Ba2SnO4 (Pnma, no. 62) / SevenNet-0 (machine-learned potential) / ΔEf: -2.29 eV atom⁻¹